First-principles data

With hybrid DFT (HSE06), we obtain for Fe2Pt3Co7 [C2/m] a net magnetic moment μ of 1.8 μB/atom.